Calculated properties

Formula  Case  Method  Remark  Molecular adsorption energy (negative if bound) [eV]
clean (110) facet of W  (cyclopentadienyl)tris(dimethylamido)hafnium adsorbed on a full inhibitor layer of acetic acid (bound by AcOH → C2H3O2* + ½ H2; 7.4 per nm²), in-plane cell area 1.48 nm²  r2SCAN+rVV10  not checked against measurements  -0.61